1. Ga₄AlSb₅ (space group Cm, monoclinic): PBEsol (remark: doubtful: it relaxed to a cell whose proportions differ from the given one's by over 8%; without LO-TO splitting) maximum zone-center phonon frequency (no LO-TO splitting) 322 cm⁻¹
2. V2Si (space group I4/mmm): PET-OMat-S (machine-learned potential) (remark: without LO-TO splitting) maximum zone-center phonon frequency (no LO-TO splitting) 373 cm⁻¹
3. BaPb₃S₄ (space group P4/mmm, tetragonal): PBEsol (remark: without LO-TO splitting) maximum zone-center phonon frequency (no LO-TO splitting) 234 cm⁻¹
4. PdS₂Br₆ (space group P-1, triclinic): rVV10 (remark: without LO-TO splitting) maximum zone-center phonon frequency (no LO-TO splitting) 353 cm⁻¹
5. Au₂WS₄ (space group I-42m, tetragonal): LDA (remark: without LO-TO splitting) maximum zone-center phonon frequency (no LO-TO splitting) 439 cm⁻¹
6. Ca₂MgPt₄Al₃ (space group P-4m2, tetragonal): MACE-MPA-0 (machine-learned potential) (remark: without LO-TO splitting) maximum zone-center phonon frequency (no LO-TO splitting) 321 cm⁻¹
7. Cd₃GeO₄ (space group P1, triclinic): SevenNet-0 (machine-learned potential) (remark: without LO-TO splitting) maximum zone-center phonon frequency (no LO-TO splitting) 670 cm⁻¹
8. HfNbAg (space group I4mm, tetragonal): PBEsol (remark: without LO-TO splitting) maximum zone-center phonon frequency (no LO-TO splitting) 195 cm⁻¹
9. CoPdO₃ (space group R3c, rhombohedral): PET-OMAD-S (machine-learned potential) (remark: without LO-TO splitting) maximum zone-center phonon frequency (no LO-TO splitting) 591 cm⁻¹
10. PdNiSn₆ (space group P-1, triclinic): PET-OMat-S (machine-learned potential) (remark: without LO-TO splitting) maximum zone-center phonon frequency (no LO-TO splitting) 222 cm⁻¹
11. Mo7RhNi2 (space group P3m1): PET-OMat-S (machine-learned potential) (remark: without LO-TO splitting) maximum zone-center phonon frequency (no LO-TO splitting) 241 cm⁻¹
12. Au2PdIn (space group I4/mmm): HSE06 (remark: without LO-TO splitting) maximum zone-center phonon frequency (no LO-TO splitting) 142 cm⁻¹
13. C3H9Br2IS (space group C2/c), at 2 GPa: PET-MAD-S 1.6 (machine-learned potential) (remark: without LO-TO splitting) maximum zone-center phonon frequency (no LO-TO splitting) 3197 cm⁻¹
14. LaPt3B (space group P4mm): PET-OMat-S (machine-learned potential) (remark: without LO-TO splitting) maximum zone-center phonon frequency (no LO-TO splitting) 544 cm⁻¹
15. Ge2SSe (space group P4/mmm): LDA (remark: without LO-TO splitting) maximum zone-center phonon frequency (no LO-TO splitting) 136 cm⁻¹
16. C₈H₇BrO₂ (space group P-1, triclinic), under 8 GPa: r2SCAN+D3(BJ) (remark: without LO-TO splitting) maximum zone-center phonon frequency (no LO-TO splitting) 3278 cm⁻¹
17. Sb₂Al₂NAs₃ (space group P-4m2, tetragonal): SevenNet-l3i5 (machine-learned potential) (remark: without LO-TO splitting) maximum zone-center phonon frequency (no LO-TO splitting) 318 cm⁻¹
18. Ni₃SbI₃ (space group Pm, monoclinic): PET-OMat-S (machine-learned potential) (remark: without LO-TO splitting) maximum zone-center phonon frequency (no LO-TO splitting) 236 cm⁻¹
19. InAl3N3Sb (space group Cm): PBEsol (remark: without LO-TO splitting) maximum zone-center phonon frequency (no LO-TO splitting) 796 cm⁻¹
20. Co₃FeSe₄S₄ (space group C2/m, monoclinic): rVV10 (remark: without LO-TO splitting) maximum zone-center phonon frequency (no LO-TO splitting) 292 cm⁻¹
21. RhB (space group P63/mmc): MACE-MPA-0 (machine-learned potential) (remark: without LO-TO splitting) maximum zone-center phonon frequency (no LO-TO splitting) 421 cm⁻¹
22. Rb2BaPb2Te4 (space group C2/m): PET-OMat-S (machine-learned potential) (remark: without LO-TO splitting) maximum zone-center phonon frequency (no LO-TO splitting) 127 cm⁻¹
23. HfSnS₂Se₂ (space group Cm, monoclinic): rVV10 (remark: without LO-TO splitting) maximum zone-center phonon frequency (no LO-TO splitting) 302 cm⁻¹
24. HfVCoSi₂ (space group I-4m2, tetragonal): LDA (remark: doubtful; without LO-TO splitting) maximum zone-center phonon frequency (no LO-TO splitting) 540 cm⁻¹